{"formula": "Ga1 In1 N3 Sc1", "sg": "P3m1", "xc": "DFT-PBEsol", "ΔHf [eV per atom]": -0.7}
{"formula": "indium orthoniobate (InNbO4)", "sg": "C2/m", "xc": "DFT (LDA)", "remark": "doubtful: it includes the strain energy of another functional's geometry", "ΔHf [eV per atom]": -2.5}